Computed values

* NbMoSSe$_3$ [P3m1]: PBEsol+DMFT largest lasting moment of a d shell in the paramagnet 0.236 μB, largest instantaneous moment of a d shell 1.758 μB, mass enhancement of the quasiparticles 1.147
* Co$_3$Si [Pm-3m], under biaxial strain of +0.75% in the (111) plane: PBEsol+DMFT largest lasting moment of a d shell in the paramagnet 0.499 μB, largest instantaneous moment of a d shell 1.504 μB, mass enhancement of the quasiparticles 1.871
* TiW2 [Cmme]: PBEsol+DMFT largest lasting moment of a d shell in the paramagnet 0.266 μB, largest instantaneous moment of a d shell 1.658 μB, mass enhancement of the quasiparticles 1.161
* gamma′-Co$_4$N, under biaxial strain of -3% in the (111) plane: PBEsol+DMFT largest lasting moment of a d shell in the paramagnet 1.685 μB, largest instantaneous moment of a d shell 1.905 μB, mass enhancement of the quasiparticles 3.067
* AgMn$_2$GaSe$_4$ [I-42m]: PBEsol+DMFT (remark: not the ground state) largest lasting moment of a d shell in the paramagnet 4.805 μB, largest instantaneous moment of a d shell 4.825 μB
* Nb$_2$W$_2$MoC$_5$ [P3m1]: PBEsol+DMFT largest lasting moment of a d shell in the paramagnet 0.096 μB, largest instantaneous moment of a d shell 1.707 μB, mass enhancement of the quasiparticles 1.054
* V$_2$CO [I4$_1$/amd], in the unit cell of Ti$_2$CO: PBEsol+DMFT largest lasting moment of a d shell in the paramagnet 0.617 μB, largest instantaneous moment of a d shell 1.878 μB, mass enhancement of the quasiparticles 1.866
* HfZrNbTe$_6$ [P3m1]: PBEsol+DMFT largest lasting moment of a d shell in the paramagnet 0.324 μB, largest instantaneous moment of a d shell 1.803 μB, mass enhancement of the quasiparticles 1.148